r2SCAN+rVV10 predicts that K4ZnAs2 [R-3m] has an electron effective mass of 0.27 m₀. r2SCAN meta-GGA predicts that CuGaOS [P21/c] has an electron effective mass of 0.19 m₀. r2SCAN+rVV10 gives CsHg$_2$PuBr$_8$ [P$\bar{1}$, #2] an electron effective mass of 13.00 m₀. r2SCAN+rVV10 predicts that C12H12CoN2O6V2 [P-1] has an electron effective mass of 19.00 m₀. r2SCAN meta-GGA predicts that ThCu$_2$P$_2$ [P$\bar{3}$m1, #164] has an electron effective mass of 0.29 m₀. r2SCAN meta-GGA gives EuSb₂O₄Cl [P4/mmm, tetragonal] an electron effective mass of 8.30 m₀. r2SCAN+rVV10 gives K$_2$CeMgSe$_4$ [P2/m, #10] an electron effective mass of 43.00 m₀. r2SCAN meta-GGA gives CsNa$_2$CuO$_2$ [I4/mmm, #139] an electron effective mass of 0.66 m₀. r2SCAN+rVV10 predicts that Dy(OH)$_2$Br [P2$_1$/m, #11] has an electron effective mass of 1.00 m₀. r2SCAN+rVV10 gives RbTbSe$_2$ [R$\bar{3}$m, #166] an electron effective mass of 0.51 m₀. r2SCAN+rVV10 predicts that K2SrCdSb2 [Pmc21] has an electron effective mass of 0.15 m₀. r2SCAN+rVV10 gives K$_2$CdZnAs$_2$ [Ibam, #72] an electron effective mass of 0.24 m₀. r2SCAN meta-GGA predicts that BiAuO$_3$ [Pbcm, #57] has an electron effective mass of 0.96 m₀. r2SCAN meta-GGA gives green phase Lu211 an electron effective mass of 12.00 m₀. r2SCAN meta-GGA gives K2SnO3 [Pnma] an electron effective mass of 0.45 m₀. r2SCAN meta-GGA gives BaSm$_2$Sc$_2$O$_7$ [P4$_2$/mnm, #136] an electron effective mass of 0.83 m₀.